When Zn2WMoN4 [P-6m2] is calculated with r²SCAN, the electron polaron coupling constant α is 0.723, the electron polaron binding energy E_p is 22 meV, the electron polaron effective mass is 0.58 m0, the hole Fröhlich parameter α_h is 0.868, the hole-polaron binding energy E_b is 27 meV and the effective mass of the hole polaron is 0.86 m0.

When ZrCl3 [#12] is calculated with r2SCAN+rVV10 and r2SCAN, the electron polaron coupling constant α is 2.67, the electron polaron binding energy E_p is 90 meV, the electron polaron effective mass is 7.2 m0, the hole Fröhlich parameter α_h is 2.85, the hole-polaron binding energy E_b is 97 meV and the effective mass of the hole polaron is 5.7 m0.

We ran r²SCAN on Sr2MgCrN4 [Pmmn] and found that its electron polaron coupling constant α is 1.94, its electron polaron binding energy E_p is 106 meV, its electron polaron effective mass is 1.7 m0, its hole Fröhlich parameter α_h is 2.51, its hole-polaron binding energy E_b is 136 meV and its effective mass of the hole polaron is 2.9 m0.

We ran r2SCAN+rVV10 and r2SCAN on Ba2NBr [#166] and found that its electron polaron coupling constant α is 2.52, its electron polaron binding energy E_p is 94 meV, its electron polaron effective mass is 0.98 m0, its hole Fröhlich parameter α_h is 4.54, its hole-polaron binding energy E_b is 175 meV and its effective longitudinal optical phonon frequency is 36 meV.